Simulation summary

Compound  Case  Functional  Remark  Energy of adsorption, negative when adsorption is favorable [eV]
Mo(NMe2)4 adsorbed on β-Si3N4(0001) with 6.0 F and 6.0 NH per nm²  coverage 0.67 per nm², intact  r2SCAN+rVV10  not checked against measurements  -0.62
SO2 adsorbed on the clean m-HfO2(-111) surface  coverage 0.76 per nm², intact  HSE06-D3//r2SCAN+rVV10  not checked against measurements  -2.57
H2S adsorbed on amorphous SiO2 (OSiMe3: 2.1 nm⁻², OH: 2.1 nm⁻²)  coverage 0.69 per nm², intact  RPBE-D3//r2SCAN+rVV10  not checked against measurements; one small patch, and a learned potential made the glass; the surface is metastable, as it has a lower form  -0.36
dicobalt hexacarbonyl tert-butylacetylene adsorbed on Si(100)-(2×1), with one H on each dimer atom  coverage 0.42 per nm², intact  ωB97M-V//r2SCAN+rVV10  not checked against measurements  -0.72